Calculated properties

At the r²SCAN on r²SCAN+rVV10 geometries level, a surface Ir atom (bonded to 9 Ir, and to Cl of the adsorbate; level with the adsorbate-free surface's top heavy atom; one of 5 alike) beside reacted GeCl4 (split into Cl3Ge (on Ir) and Cl (on Ir)) on clean (111) surface of iridium (surface coverage 0.98 nm⁻²) (remark: other products may be lower) shows a Bader charge on Ir in the ground state of 0.05 e, a Q_Bader of Ir (final state, incl. core-hole charge) of -0.10 e and a spread of initial-state Ir 4f7/2 binding-energy shifts over like sites (maximum minus minimum) of 0.15 eV.